DFT results

Task: estimate the LAK on r2SCAN geometries result for an O atom (bonded to 1 In and 2 Ga; 3.19 Å from the defect) at an O vacancy holding one H (charge +1; as H on metal; the missing O was bonded to 3 In and 1 Zn; nearest metals Zn at 1.9 Å, In at 2.0 Å, In at 2.4 Å, In at 2.4 Å and Ga at 3.5 Å) in glassy InGaZnO$_4$ (remark: such values missed their lab check; a learned potential made the glass).
Answer: nuclear quadrupole coupling constant C_Q of ¹⁷O 5.12 MHz